Crystal	Space group	Case	Method	Remark	Result
rhombohedral RuPt2Al4	R-3m	uniaxially strained by +2% along [0001]	r²SCAN	-	lowest optical phonon at the zone centre (negative if imaginary) 96.41 cm⁻¹
trigonal RbNiAsF6	P3	-	PBEsol	-	lowest optical phonon at the zone centre (negative if imaginary) 72.27 cm⁻¹
GdVO4	P4/nbm	-1% uniaxial strain along [110]	HSE06	-	lowest optical phonon at the zone centre (negative if imaginary) 103.7 cm⁻¹
tetragonal Ta2AuAl	P4/mmm	-	HSEsol	-	lowest optical phonon at the zone centre (negative if imaginary) 93.70 cm⁻¹
tetragonal YRu2Ga2C	P4/mmm	-	HSE06	-	lowest optical phonon at the zone centre (negative if imaginary) 105.4 cm⁻¹
hexagonal NiSn	P6_3/mmc	uniaxially strained by +0.75% along [0001]	r²SCAN	-	lowest optical phonon at the zone centre (negative if imaginary) 134.7 cm⁻¹
cubic MgHfRuRh	F-43m	-	BEEF-vdW	-	lowest optical phonon at the zone centre (negative if imaginary) 149.9 cm⁻¹
V3P	Pm-3n	-	PBEsol	-	lowest optical phonon at the zone centre (negative if imaginary) 232.0 cm⁻¹
trigonal Cs2PuCl6	P-3m1	(11-20)-plane biaxial strain: +0.8%	PBEsol	-	lowest optical phonon at the zone centre (negative if imaginary) 37.14 cm⁻¹
cubic Na2CdF6	Fm-3m	-	r²SCAN	-	lowest optical phonon at the zone centre (negative if imaginary) -119.2 cm⁻¹
trigonal InGa3P2As2	P3m1	4 GPa	HSE06	-	lowest optical phonon at the zone centre (negative if imaginary) 46.75 cm⁻¹
InAl3P2As2	R3m	at 6 GPa	r²SCAN	-	lowest optical phonon at the zone centre (negative if imaginary) 48.49 cm⁻¹; mean electronic relative permittivity 8.091; long-wavelength refractive index (mean over directions) 2.844; birefringence (extraordinary less ordinary index) 0.029
tetragonal AgMg2GaO4	I-42m	sheared by +2.25% between the [001] and [100] axes	r²SCAN	-	lowest optical phonon at the zone centre (negative if imaginary) 88.63 cm⁻¹
trigonal Cd3HgMn2Te6	P3m1	-	SevenNet-0+D3(BJ) (machine-learned potential)	not the ground state	lowest optical phonon at the zone centre (negative if imaginary) 13.49 cm⁻¹
tetragonal Mg2YSi2	P4/mmm	(001)-plane biaxial strain: -0.8%	PET-OMAD-S (machine-learned potential)	-	lowest optical phonon at the zone centre (negative if imaginary) 138.0 cm⁻¹
tetragonal Zr2AgGa	P4/mmm	-	PET-MAD-S 1.6 (machine-learned potential)	-	lowest optical phonon at the zone centre (negative if imaginary) 105.4 cm⁻¹
rhombohedral Cd4BeS4Se	R3m	-	PBEsol	-	lowest optical phonon at the zone centre (negative if imaginary) 25.68 cm⁻¹
tetragonal Cs2MoBr5	P4/mmm	-	HISS	not the ground state	lowest optical phonon at the zone centre (negative if imaginary) 19.36 cm⁻¹
rhombohedral RhNiSi4	R-3m	-	HSE06	-	lowest optical phonon at the zone centre (negative if imaginary) 85.06 cm⁻¹
hexagonal CaHgO2	P6_3/mmc	-	r²SCAN	-	lowest optical phonon at the zone centre (negative if imaginary) 17.96 cm⁻¹; mean lattice thermal conductivity at 300 K 16.95 W/(m K); lattice thermal conductivity across the c axis at 300 K 15.47 W/(m K); lattice thermal conductivity along the c axis at 300 K 19.90 W/(m K); mean lattice thermal conductivity at 300 K with a single isotope of each element 17.28 W/(m K)
rhombohedral NaH3N3C3O3Cl	R3m	-	r²SCAN+D4	-	lowest optical phonon at the zone centre (negative if imaginary) 47.61 cm⁻¹; mean electronic relative permittivity 2.323; long-wavelength refractive index (mean over directions) 1.524; birefringence (extraordinary less ordinary index) -0.232
cubic MgLaCuZn	F-43m	-	SevenNet-l3i5 (machine-learned potential)	-	lowest optical phonon at the zone centre (negative if imaginary) 88.71 cm⁻¹
tetragonal Mg2Nb2Zr	I4/mmm	-	PET-OMAD-S (machine-learned potential)	-	lowest optical phonon at the zone centre (negative if imaginary) 64.67 cm⁻¹
orthorhombic InGa3As2Sb2	Amm2	6 GPa	PET-OMAD-S (machine-learned potential)	-	lowest optical phonon at the zone centre (negative if imaginary) 20.45 cm⁻¹
tetragonal HfPdZn2	P4/mmm	-	rev-vdW-DF2	-	lowest optical phonon at the zone centre (negative if imaginary) 75.32 cm⁻¹
tetragonal ZrAg2Au	I4/mmm	-	r²SCAN	-	lowest optical phonon at the zone centre (negative if imaginary) 99.29 cm⁻¹
hexagonal Ti6Al2P	P-62m	-	PBEsol	-	lowest optical phonon at the zone centre (negative if imaginary) 140.4 cm⁻¹; resistivity from phonons at 300 K (in the basal plane) 133.6 μΩ cm; resistivity from phonons at 300 K (along c) 18.03 μΩ cm; electron-phonon coupling constant λ 0.267; electrons' mean free path at 300 K 4.221 nm
orthorhombic VNbP2	Pmc2_1	-	PET-MAD-S 1.6 (machine-learned potential)	-	lowest optical phonon at the zone centre (negative if imaginary) 153.9 cm⁻¹
AlB2-type HfB2	P6/mmm	uniaxially strained by +1.5% along [11-20]	PET-OMAD-S (machine-learned potential)	-	lowest optical phonon at the zone centre (negative if imaginary) 409.2 cm⁻¹
Ti5NbC3	P31m	-	PBEsol	-	lowest optical phonon at the zone centre (negative if imaginary) 206.7 cm⁻¹
InAl2GaBAs5	Cm	+3% biaxial strain in the (001) plane, other dimensions held	r²SCAN	-	lowest optical phonon at the zone centre (negative if imaginary) 60.11 cm⁻¹
ScGeSbSe4	R3m	-	rVV10	-	lowest optical phonon at the zone centre (negative if imaginary) 36.54 cm⁻¹